compound; system; functional; remark; result
solution-phase reaction CH3C(O)OOH + Si(OH)3(Si(GeH3)2(SiH3)) → CH3COOH + Si(OH)3(OSi(GeH3)2(SiH3)) (solvent: water); undissociated molecules at 1 mol/L in pure water, no explicit solvent; DLPNO-CCSD(T)/CBS//B3LYP-D4 plus ωB97M-V/SMD solvation; checked against only a few measurements; Gibbs energy of reaction at 25 °C -523.0 kJ/mol
reaction Si(OH)2(NH2)2 + H2O2 → NH3 + Si(OH)2(NH2)(OOH) in aqueous solution; undissociated molecules at 1 mol/L in pure water, no explicit solvent; ωB97M-V/SMD//B3LYP-D4; checked against only a few measurements; "Gibbs energy of reaction at 25 °C -27.3 kJ/mol; electronic energy of reaction -28.4 kJ/mol"